compound; space group; theory; remark; mixing enthalpy with respect to R3̄m Zr₃Ru₄Ga and R3̄m Ta₃Ru₄Ga [meV atom⁻¹]
ZrTa₅Ru₈Ga₂; P2/m, #10; HSE; doubtful: it includes the strain energy of another functional's geometry; -9.517